{"formula": "epsilon-InSe", "sg": "P-6m2, no. 187", "xc": "r2SCAN meta-GGA", "NLO coefficient d_powder [pm/V]": 26.9, "max. d_SHG (all polarizations parallel) [pm/V]": 38.9, "Miller's delta [pm/V]": 0.111}
{"formula": "BiCaO₃", "sg": "R3, no. 146", "xc": "r2SCAN meta-GGA", "NLO coefficient d_powder [pm/V]": 10.5, "max. d_SHG (all polarizations parallel) [pm/V]": 21.2, "Miller's delta [pm/V]": 0.082}
{"formula": "TeZn", "sg": "P6₄22, no. 181", "xc": "r2SCAN+rVV10", "NLO coefficient d_powder [pm/V]": 0.00, "max. d_SHG (all polarizations parallel) [pm/V]": 0.00}
{"formula": "BeHgS₂", "sg": "I-42d, no. 122", "xc": "r2SCAN meta-GGA", "NLO coefficient d_powder [pm/V]": 22.8, "max. d_SHG (all polarizations parallel) [pm/V]": 31.1, "Miller's delta [pm/V]": 0.125}
{"formula": "LaN₄PZn₂", "sg": "I-42m, no. 121", "xc": "r2SCAN meta-GGA", "NLO coefficient d_powder [pm/V]": 7.72, "max. d_SHG (all polarizations parallel) [pm/V]": 10.5, "Miller's delta [pm/V]": 0.052}
{"formula": "Sm3CuSnS7", "sg": "P63", "xc": "r2SCAN meta-GGA", "NLO coefficient d_powder [pm/V]": 3.71, "max. d_SHG (all polarizations parallel) [pm/V]": 5.78, "Miller's delta [pm/V]": 0.017}
{"formula": "MgP₂Sr₂", "sg": "Cmc2₁, no. 36", "xc": "r2SCAN meta-GGA", "NLO coefficient d_powder [pm/V]": 3.64, "max. d_SHG (all polarizations parallel) [pm/V]": 6.25, "Miller's delta [pm/V]": 0.018}
{"formula": "MgS", "sg": "R3m, no. 160", "xc": "r2SCAN meta-GGA", "NLO coefficient d_powder [pm/V]": 0.70, "max. d_SHG (all polarizations parallel) [pm/V]": 1.00, "Miller's delta [pm/V]": 0.033}
{"formula": "Cu₄S₄Zr", "sg": "I-42m, no. 121", "xc": "r2SCAN meta-GGA", "NLO coefficient d_powder [pm/V]": 57.8, "max. d_SHG (all polarizations parallel) [pm/V]": 79.0, "Miller's delta [pm/V]": 0.161}
{"formula": "P₂S₆Ti", "sg": "Fdd2, no. 43", "xc": "r2SCAN meta-GGA", "NLO coefficient d_powder [pm/V]": 30.0, "max. d_SHG (all polarizations parallel) [pm/V]": 47.5, "Miller's delta [pm/V]": 0.256}
{"formula": "InNb₃O₂₄P₆", "sg": "R3, no. 146", "xc": "r2SCAN meta-GGA", "NLO coefficient d_powder [pm/V]": 1.59, "max. d_SHG (all polarizations parallel) [pm/V]": 2.18, "Miller's delta [pm/V]": 0.138}
{"formula": "BrNO₃", "sg": "P2₁2₁2₁, no. 19", "xc": "r2SCAN meta-GGA", "NLO coefficient d_powder [pm/V]": 0.84, "max. d_SHG (all polarizations parallel) [pm/V]": 1.15, "Miller's delta [pm/V]": 0.052}